First-principles data

gas-phase reaction AsMe2(OSiMe3) → AsMe2 + OSiMe3 / ωB97M-V//PBE0-D3(BJ) (remark: not checked against measurements) / BDE at 298 K 362.0 kJ/mol / reaction Gibbs free energy at 298 K and 1 bar 310 kJ/mol / reaction Gibbs free energy at 500 K and 1 bar 273 kJ/mol / reaction Gibbs free energy at 700 K and 1 bar 236 kJ/mol